Computed values

cadmium diarsenide [No. 33], temperature: 900, bands: hse06, carriers: electrons, doping: 19; AMSET without the carriers' screening of phonons (r2SCAN's bands fitted to HSE06's, with spin-orbit coupling); electron POP scattering rate at 900 K (undoped crystal) 67.8 per ps; S (AMSET, ne = 10¹⁹ cm⁻³, T = 900 K) -390 μV K⁻¹